Formula, Symmetry, Method, Result
LiEuBr3, Pnma, "r2SCAN+U, with Eu²⁺ and U = 5 eV", lowest empty 4f level in r2SCAN+U 11.4 eV; uppermost filled 4f level position calculated with r2SCAN + Hubbard U 0.8 eV
Nb2OsAl3, P6_3/mmc, r²SCAN, N(E_F) divided by the mean N(E) on the fuller side 0.72; fuller-side mean DOS ⟨N(E)⟩ 0.77 per eV per atom
LiRuO3, R3c, "r2SCAN linear response, mean field", mean-field T_N from linear-response exchange constants 573 K
CsSnBSe3, P-1, r²SCAN, V/N 34.0 Å3/atom
ThPtSi, I4_1md, r²SCAN, V/N 21.4 Å3/atom
NaMgPt2Zn4, P4/mmm, r²SCAN, net magnetic moment μ 0.00 μ_B/atom
K2NaSb, P4/nmm, HSE, calculated energy band gap 1.40 eV
YVI6, R3, r2SCAN+rVV10, enthalpy of formation -1.14 eV atom⁻¹